Simulation summary

1. m-ZrO2 (space group P21/c) with substitutional Y at 6.25% and Gd at 6.25% of cation sites plus charge-compensating vacancies at 3.12% of O sites, zero stress, one Zr28Y2Gd2O62 special quasirandom structure (SQS): r2SCAN+rVV10 effective coordination number of O 3.4, mean O bond length 2.149 Å
2. amorphous SiO2 with 4.1 Si-CH3 per nm², surface C atom (bonded to 3 H, and to N of the adsorbate; 2.4 Å above the adsorbate-free surface's top heavy atom) beside reacted NF3 (split into CH3F2N (with CH3 from the slab, with no bond to the surface) and F (on Si)), coverage 0.69 per nm²: PBEsol ΔSCF on r2SCAN+rVV10 geometries (remark: its lab check passed, but had no case like this; one small patch, and a learned potential made the glass; other products may be lower) binding energy Eb of the carbon 1s level with respect to the vacuum level of the surface without adsorbates (calibrated to one measured line) 291.85 eV
3. ZnInGaO4 (space group R3m), erbium atom occupying an indium lattice site, growth conditions chosen to minimise the dopant's formation energy, chemical potentials of -5.07 eV (Er) and -0.02 eV (In) referenced to the elements: r2SCAN with HSE06 band edges (remark: the guest's 4f shell is frozen; not checked against measurements) formation energy at the VBM for charge state 0 0.46 eV, formation energy with the Fermi level at midgap 0.46 eV
4. Si(100)-(2×1):H with one H per dimer atom, etch step (*Si)2(*SiH)SiF + HF(g) + H2O(g) → (*Si)(*SiH)SiF2 + *SiH + H2O(g) (HF breaking the Si-Si back bond, with H2O as the proton's relay; biaxially strained by +2%), simulation box with 1.23 nm² in-plane area: r2SCAN+rVV10 (remark: the saddle covers only part of the step; so low a frequency is only rough) lower bound on the wavenumber of the unstable (imaginary) mode at the TS 119 cm-1
5. θ-CuAl2 (101)[010] STGB containing Zn substituted for Al, 4.34 solutes per nm² of boundary: LAK + Landauer transport (remark: the same calculation in r2SCAN missed its lab check on pure metals' clean boundaries; a lower structure of the clean boundary exists; may not be converged) excess specific resistance relative to the clean boundary -0.063 fΩ m², RA 0.614 fΩ m², mean electron reflectance 37.0 %, area-normalized Landauer conductance 0.6028 ×10¹⁵ S/m²
6. amorphous oxide of In and Zn in the atomic ratio 1:2, In atom (neighbours O at 2.06, 2.23, 2.23, 2.25, 2.26 and 2.38 Å; nearest metal Zn at 3.00 Å; 2.68 Å from the defect) at interstitial H (charge 0; as H on metal; nearest metals Zn at 1.7 Å, Zn at 1.8 Å, In at 2.3 Å, In at 2.7 Å and Zn at 3.5 Å): r2SCAN (remark: a learned potential made the glass; this form is never the stable one in HSE06) l = 0 component of the spin population in the atom's PAW augmentation sphere -0.001 electrons, on-site p spin magnetisation within the PAW radius -0.002 electrons, d spin density integrated over the atom's PAW sphere -0.001 electrons
7. NiCl2(10-14), reaction Ni* + 2 Cl* + CH3OH(g) → Ni vacancy + NiCl(OCH3)(g) + HCl(g) at a top Ni atom (originally bonded to 5 Cl), 1.44 nm² cell: rev-vdW-DF2//r2SCAN+rVV10 (remark: r2SCAN+rVV10 missed its lab check on which materials etch) energy of the overall reaction per atom removed 3.18 eV
8. alpha-Al2O3 (space group R-3c), interstitial F, charge -1, no free-carrier scattering, 1e20 defects/cm³: r2SCAN + T-matrix and Boltzmann transport (remark: this method missed its lab check on dopants that give free carriers; the defect's scattering is probably a little low) mean phonon scattering rate at 2 THz due solely to defect-induced IFC changes 0.50 ns⁻¹, mean phonon scattering rate at 3 THz due solely to defect-induced IFC changes 2.5 ns⁻¹, mean phonon scattering rate at 4 THz due solely to defect-induced IFC changes 7.9 ns⁻¹, mean phonon scattering rate at 6 THz due solely to defect-induced IFC changes 63 ns⁻¹, mean phonon scattering rate at 8 THz due solely to defect-induced IFC changes 130 ns⁻¹, mean phonon scattering rate at 12 THz due solely to defect-induced IFC changes 160 ns⁻¹
9. SiO2-on-silicon system with (001) substrate orientation, Si atom (bonded to 3 O at 1.63 to 1.66 Å and 1 Si at 2.42 Å; 1.4 Å from the defect's centre; 2.5 Å into the amorphous SiO2 from the interface) at an O vacancy (charge 0; 3.1 Å into the amorphous SiO2 from the interface) in a stack: HSE06 (remark: one small model of the interface) q_IAO(Si) in the ground state 1.38 e
10. Mo4 cluster on Al(111), most favorable lying-down configuration: r2SCAN+rVV10 d_min(Mo-Mo) in the cluster 2.30 Å, d_min(Al_surf) 2.54 Å, sum of the Hirshfeld spin moments of the cluster atoms 1.3 μ_B, cluster adhesion energy referenced to the unrelaxed gas-phase cluster in its supported shape (positive means bound) 8.67 eV
11. gas-phase reaction MnCp(CO)2(PMe3) → MnCp(CO)(PMe3) + CO: a collision-limit estimate on PBE0-D3(BJ) (remark: not checked against measurements) log10 of an upper bound on the high-pressure rate constant in s⁻¹ at 200 °C -2.1, log10 of an upper bound on the high-pressure rate constant in s⁻¹ at 300 °C 1.7, log10 of an upper bound on the high-pressure rate constant in s⁻¹ at 400 °C 4.3
12. [Ru(C6H6O7)(H2O)4]+ (solvent: water), octahedral, doublet, ligand bound by 1 alcohol O and 1 carboxyl O, protonated at carboxyl O ×2; ligand, in any protonation state: citrate: B3LYP-D4/C-PCM with no outer waters O–H bond length for the most positively charged H 0.972 Å, zero-point vibrational energy (ZPVE) 615.2 kJ mol⁻¹, coordination number of the Ru center 6
13. β-Si3N4(0001) with 6.0 NH2 and 6.0 NH per nm², band of the antisymmetric deformation of CH3 bonded to Si (4 modes per cell) at the reacting site after the step N-H* + SiMe3(NMe2) → N-SiMe2(NMe2)* + CH4, 1.5 nm² cell: rev-vdW-DF2 (remark: such values missed their lab check in r2SCAN+rVV10; the product may have lower forms) intensity-weighted mean harmonic frequency 1412 cm-1
14. SiF3CH3* dissociation to SiF2CH3* + F* at the (0001) surface of ruthenium: harmonic transition-state theory on r2SCAN+rVV10//rev-vdW-DF2 (remark: the same calculation in rev-vdW-DF2 missed its lab check on barriers; DFT didn't follow the whole path) log10 k_fwd (s⁻¹) at 200 °C 8.3, log10 k_fwd (s⁻¹) at 300 °C 8.8, log10 k_fwd (s⁻¹) at 400 °C 9.2, log10(k_rev/s⁻¹) at 300 °C, per site at unit coverages 10.0, reactive sticking coefficient at 300 °C (log10) -2.9
15. amorphous HfO2 with 6.7 OH per 100 Å² of surface, reaction OH* + EtOH → OEt* + H2O (EtOH = ethanol), at a gas pressure of 10 Pa, in a 1.19 nm² simulation cell: transition-state theory on HSE06-D3(BJ)//r2SCAN+rVV10 (remark: r2SCAN+rVV10 missed its lab check on sticking probabilities; one patch of a glass that a learned potential made) log10 of net reaction events per site per second at 150 °C, disregarding competing reactions 4.5, log10 of net reaction events per site per second at 250 °C, disregarding competing reactions 4.4, log10 of net reaction events per site per second at 350 °C, disregarding competing reactions 4.2, log10 of net reaction events per site per second at 450 °C, disregarding competing reactions 3.8
16. copper (Cu) (space group Fm-3m, no. 225), Si_Cu at the unstable stacking fault along the 1/6[11-2] slip path on (111): r2SCAN Bader charge on Si at the site closest to the fault plane 0.10 e, d_min(Si–X) at the site nearest the fault plane, X = any neighboring atom 2.454 Å, Bader charge on Si in the bulk-like region far from the fault 0.10 e, distance between Si and its closest neighboring atom, far from the fault 2.521 Å, relaxation volume far from the fault 0.7 Å³
17. dissociative electron capture by gaseous CF2ClBr to give CF2Cl⁻ and atomic bromine: PBE0-D3(BJ)//ωB97X-D3(BJ) (remark: not checked against measurements) thermodynamic threshold (T = 0 K) 0.88 eV
18. Mo(cyclo[C(CHCH3)CHCHCHCHCH]) adsorbed on Mo(321): r2SCAN+rVV10//rev-vdW-DF2 (remark: the same calculation in rev-vdW-DF2 missed its lab check) formation energy w.r.t. Mo(s) + CH4(g) + H2(g) 6.22 eV
19. Br in place of one Ru atom 4.3 Å below the Al-terminated RuAl(100) surface: rev-vdW-DF2 perpendicular height of bromine measured from the outermost atoms of the clean surface -4.48 Å, Δr(Br) relative to the lattice site 0.19 Å, Br–Al nearest-neighbour distance 2.67 Å, Br–Ru nearest-neighbour distance 2.73 Å, Bader effective charge of Br -0.78 e, maximal displacement magnitude among host atoms 0.21 Å
20. decomposition of chemisorbed or physisorbed CH3 to surface-bound CH2 and H on Al/Ir-terminated IrAl(110): optB88-vdW//rev-vdW-DF2 (remark: the same calculation in rev-vdW-DF2 missed its lab check) activation energy from the adsorbed reactant 0.62 eV
21. gaseous V(NEtMe)3⁻, quartet, anion of: tris(ethylmethylamido)vanadium: ωB97X-D3(BJ) Hirshfeld charge q(V) 0.24 e, Hirshfeld charge on each ethylmethylamido ligand -0.41 e, Hirshfeld spin population on the V atom 2.70, Hirshfeld spin population on each ethylmethylamido ligand 0.1
22. freestanding (-101)-oriented monoclinic ZrO2 (P21/c) thin film with a thickness of 8 cation layers, HCl uptake: 1 per 35 Å² per face: r2SCAN+rVV10 (remark: not checked against measurements) mean effective coordination number CN_eff for cation plane 1 from the top surface and its counterpart from the bottom surface 5.7, mean effective coordination number CN_eff for cation plane 2 from the top surface and its counterpart from the bottom surface 6.7, mean effective coordination number CN_eff for cation plane 3 from the top surface and its counterpart from the bottom surface 6.7, mean effective coordination number CN_eff for cation plane 4 from the top surface and its counterpart from the bottom surface 6.7
23. stack of α-In2Se3-type In2S3 (fourfold side up), α-In2Se3-type In2S3 (fourfold side down) and α-In2Se3-type In2S3 (fourfold side down) (bottom to top) in AcBbA BcCaB CaAbC stacking, bottom-up stacking notation, uppercase anions: r2SCAN+rVV10 (remark: not checked against measurements; rough, as the gap is nearly or fully closed) atom-averaged electrostatic potential of layer 2 minus that of layer 1 (counting from the bottom) 108.1 mV, transferred electron density Δn from layer 1 (lower) to layer 2 (upper) -1.74 ×10¹² cm⁻², atom-averaged electrostatic potential of layer 3 minus that of layer 2 (counting from the bottom) -1436.5 mV, transferred electron density Δn from layer 2 (lower) to layer 3 (upper) -5.02 ×10¹² cm⁻²
24. neutral aqueous hydrolysis of Ga(OH)2(H2O)–PH2 (a cluster mimicking GaP) at the Ga–P bond, 3 extra explicit H2O, pure water, hydrolysis reaction: LC-ωPBE-D3(BJ)/SMD//B3LYP-D4 (remark: this method missed its lab check; includes the metal's uptake of water; the metal may hold too few waters) complexation free energy at 25 °C (reactant complex minus separated reactants) -5.1 kJ mol⁻¹, TS1 Gibbs energy minus the sum of the isolated reactant Gibbs energies (H transfer, T = 25 °C) 51.8 kJ mol⁻¹, free energy ΔG of the uncleaved intermediate (no group other than water added to the metal) measured from the separate reactants at 25 °C 3.6 kJ mol⁻¹, ΔG of the product complex vs. separated reactants (25 °C) -11.3 kJ mol⁻¹